DFT results

When an In atom (bonded to 6 O at 2.11 to 2.33 Å) in amorphous In-Ga-Zn oxide (In:Ga:Zn = 3:1:2) (defect-free, quenched sample 3) is calculated with HSE06 on r²SCAN geometries (remark: such values missed their lab check, which had only other elements; a learned potential made the glass), the C_Q(¹¹⁵In) is -174 MHz.

We ran DFT-r2SCAN on an In atom (bonded to 5 O at 2.01 to 2.38 Å) in amorphous In2O3 (defect-free, quenched sample 4) (remark: such values missed their lab check, which had only other elements; a learned potential made the glass) and found that its C_Q(¹¹⁵In) is -258 MHz and its ηQ is 0.47.

We ran HSE06 on r²SCAN geometries on an In atom (bonded to 6 O; 3.45 Å from the defect) at an O vacancy holding one H (charge -1; as H on metal; the missing O was bonded to 1 In, 1 Ga and 2 Zn; nearest metals In at 1.8 Å, Zn at 2.0 Å, Zn at 2.3 Å, Ga at 2.7 Å and Ga at 3.5 Å) in a-InGaZnO (In:Ga:Zn = 2:1:1) (remark: such values missed their lab check, which had only other elements; a learned potential made the glass; it may ionize in a larger cell; metals trap two of the electrons, and in HSE06 such forms are almost never as stable as charge +1) and found that its C_Q(¹¹⁵In) is -143 MHz.

We ran LAK on r²SCAN geometries on an In atom (bonded to 5 O; 3.30 Å from the defect) at interstitial H (charge -1; as H on metal; nearest metals Zn at 1.7 Å, In at 1.9 Å, Zn at 2.3 Å, In at 2.7 Å and In at 3.3 Å) in a-InGaZnO (In:Ga:Zn = 3:1:1) (remark: such values missed their lab check, which had only other elements; a learned potential made the glass; usually not the lowest form at this charge; includes a lasting rearrangement of the glass) and found that its C_Q(¹¹⁵In) is -225 MHz.

We ran HSE06 on r²SCAN geometries on an In atom (with a share of the trapped electrons; neighbours O at 2.20, 2.22 and 2.22 Å; nearest metal In at 3.24 Å; 2.84 Å from the defect) at interstitial H (charge -1; as a hydroxyl; nearest metals Zn at 2.6 Å, In at 2.8 Å, In at 2.8 Å, Zn at 2.9 Å and Zn at 3.1 Å) in low-density amorphous InGaZnO₄ (4.75 g/cm³) (remark: such values missed their lab check, which had only other elements; a learned potential made the glass; it may ionize in a larger cell; metals trap two of the electrons, and in HSE06 such forms are almost never as stable as charge +1) and found that its C_Q(¹¹⁵In) is 171 MHz and its ηQ is 0.69.

When an In atom (neighbours O at 2.04, 2.13, 2.25 and 2.40 Å; H at 1.78 Å; nearest metal Ga at 3.05 Å; 1.78 Å from the defect) at interstitial H (charge -1; as H on metal; nearest metals In at 1.8 Å, In at 2.6 Å, In at 3.2 Å, In at 3.4 Å and Ga at 3.4 Å) in a-InGaZnO (In:Ga:Zn = 1:2:1) is calculated with HSE06 on r²SCAN geometries (remark: such values missed their lab check, which had only other elements; a learned potential made the glass; usually not the lowest form at this charge), the C_Q(¹¹⁵In) is -338 MHz and the ηQ is 0.48.

When an In atom (bonded to 5 O and 1 H; to 5 O without the defect; 1.93 Å from the defect) at an O vacancy holding one H (charge +1; as H on metal; the missing O was bonded to 3 In and 1 Zn; nearest metals Zn at 1.6 Å, In at 2.1 Å, In at 2.6 Å, Zn at 3.0 Å and In at 3.0 Å) in a-InGaZnO (In:Ga:Zn = 5:1:3) is calculated with LAK on r²SCAN geometries (remark: such values missed their lab check, which had only other elements; a learned potential made the glass), the C_Q(¹¹⁵In) is 126 MHz.

We ran HSE06 on r²SCAN geometries on an In atom (bonded to 5 O at 2.06 to 2.61 Å) in a-InGaZnO (In:Ga:Zn = 4:2:3) (no defects, quench #2) (remark: such values missed their lab check, which had only other elements; a learned potential made the glass; the sign means little, as η is near 1) and found that its C_Q(¹¹⁵In) is -148 MHz.

When an In atom (bonded to 6 O at 2.12 to 2.39 Å) in amorphous indium-zinc oxide (2:1 In:Zn) (no defects, quench #2) is calculated with LAK on r²SCAN geometries (remark: such values missed their lab check, which had only other elements; a learned potential made the glass), the C_Q(¹¹⁵In) is 220 MHz.

When an In atom (with a share of the trapped electrons; neighbours O at 2.09, 2.25, 2.34 and 2.45 Å; nearest metal Ga at 2.61 Å; 1.09 Å from the defect) at an O vacancy (charge 0; the missing O was bonded to 1 In and 2 Ga; nearest metals In at 1.1 Å, Ga at 1.5 Å, Ga at 3.2 Å, Ga at 3.3 Å and Ga at 3.4 Å) in a-InGaZnO (In:Ga:Zn = 1:4:1) is calculated with LAK on r²SCAN geometries (remark: such values missed their lab check, which had only other elements; a learned potential made the glass; includes a lasting rearrangement of the glass), the C_Q(¹¹⁵In) is -489 MHz and the ηQ is 0.11.

We ran LAK on r²SCAN geometries on an In atom (bonded to 5 O at 2.08 to 2.21 Å) in a-InGaZnO (In:Ga:Zn = 10:1:1) (no defects, quench #1) (remark: such values missed their lab check, which had only other elements; a learned potential made the glass) and found that its C_Q(¹¹⁵In) is -198 MHz.

When an In atom (bonded to 5 O at 2.07 to 2.51 Å) in amorphous In-Ga-Zn oxide (In:Ga:Zn = 2:1:2) (defect-free, quenched sample 3) is calculated with DFT-r2SCAN (remark: such values missed their lab check, which had only other elements; a learned potential made the glass; the sign means little, as η is near 1), the C_Q(¹¹⁵In) is -219 MHz and the ηQ is 0.92.

We ran HSE06 on r²SCAN geometries on an In atom (bonded to 6 O; 3.85 Å from the defect) at an O vacancy holding two H (charge 0; as two H on metals; the missing O was bonded to 1 Ga and 3 Zn; nearest metals Ga at 1.8 Å, Zn at 2.0 Å, Zn at 2.2 Å, Zn at 2.2 Å and Ga at 3.0 Å) in a-InGaZnO (In:Ga:Zn = 1:3:2) (remark: such values missed their lab check, which had only other elements; a learned potential made the glass; the sign means little, as η is near 1) and found that its C_Q(¹¹⁵In) is -298 MHz.

When an In atom (bonded to 5 O; 2.46 Å from the defect) at an O vacancy holding one H (charge -1; as H on metal; the missing O was bonded to 3 In and 1 Zn; nearest metals In at 1.7 Å, In at 2.3 Å, In at 2.5 Å, In at 2.5 Å and Zn at 3.5 Å) in amorphous indium-zinc oxide (1:1 In:Zn) is calculated with LAK on r²SCAN geometries (remark: such values missed their lab check, which had only other elements; a learned potential made the glass; it may ionize in a larger cell; metals trap two of the electrons, and in HSE06 such forms are almost never as stable as charge +1; the sign means little, as η is near 1), the C_Q(¹¹⁵In) is 157 MHz.

When an In atom (bonded to 6 O at 2.12 to 2.25 Å) in amorphous indium-gallium oxide (3:1 In:Ga) (no defects, quench #4) is calculated with r²SCAN with semicore states (remark: such values missed their lab check, which had only other elements; a learned potential made the glass), the C_Q(¹¹⁵In) is 189 MHz.

When an In atom (bonded to 6 O; 2.70 Å from the defect) at interstitial H (charge -1; as a hydroxyl; nearest metals In at 2.6 Å, In at 2.7 Å, In at 2.7 Å, Zn at 2.8 Å and Ga at 2.9 Å) in a-InGaZnO (In:Ga:Zn = 5:1:6) is calculated with HSE06 on r²SCAN geometries (remark: such values missed their lab check, which had only other elements; a learned potential made the glass; metals trap two of the electrons, and in HSE06 such forms are almost never as stable as charge +1; includes a lasting rearrangement of the glass), the C_Q(¹¹⁵In) is 165 MHz.